Calculated properties

r²SCAN run on V₂Ru (space group I4/mmm), Fe at the Ru position, 1 of 9 replaced finished: N(E) within ~0.4 eV of E_F = 0.786 states/eV per atom
HSE run on Nb₅Te₄ (space group I4/m), Se at the Te position, 1 of 12 replaced finished: N(E) within ~0.4 eV of E_F = 0.443 states/eV per atom
GGA-PBEsol run on Y₂Cu₃Ga₂ (space group C2/m) finished: N(E) within ~0.4 eV of E_F = 0.536 states/eV per atom, G_Hill = 42.44 GPa, polycrystalline Young's modulus (Hill) = 110.8 GPa, Voigt-Reuss-Hill Poisson ratio ν_VRH = 0.305, longitudinal acoustic velocity (polycrystalline average) = 4.662 km s⁻¹, transverse wave speed c_T in a polycrystalline solid = 2.469 km s⁻¹
r2SCAN+D3(BJ) run on Ta₂NbWS₈ (space group P-6m2), neutral Nb antisite on the Ta site, 36-atom simulation cell finished: N(E) within ~0.4 eV of E_F = 0.489 states/eV per atom
GGA-PBEsol run on ThIrSi₃ (space group I4mm), neutral vacant Th site, 25-atom simulation cell finished: N(E) within ~0.4 eV of E_F = 0.354 states/eV per atom
r²SCAN run on TaW₂Mo (space group P4mm), neutral vacant Mo site, 32-atom simulation cell finished: N(E) within ~0.4 eV of E_F = 0.533 states/eV per atom
vdW-DF-cx run on D019 WIr3 (space group P63/mmc), Pb substituting for W, 1 in 6 finished: N(E) within ~0.4 eV of E_F = 0.502 states/eV per atom
SCAN+rVV10 run on Cu₃AsS₄ (space group P-43m) finished: N(E) within ~0.4 eV of E_F = 0.363 states/eV per atom
r2SCAN+SOC run on Sr₂RuCuZn₆ (space group C2/m) finished: N(E) within ~0.4 eV of E_F = 0.420 states/eV per atom
GGA-PBEsol run on Ti4Nb3C3N4 (space group I4mm), P substituting for N (next to 1 Nb and 5 Ti), 12.5% P finished: N(E) within ~0.4 eV of E_F = 0.403 states/eV per atom
GGA-PBEsol run on Co₂AlSi₂ (space group P-3m1), Ge at the Co position, 1 of 12 replaced finished: N(E) within ~0.4 eV of E_F = 0.251 states/eV per atom
r²SCAN run on RhCo₂Ag (space group P3m1) finished: N(E) within ~0.4 eV of E_F = 0.778 states/eV per atom, spin polarisation of the electronic states near the Fermi level = -48.02 %, maximum site-projected spin moment = 2.086 μ_B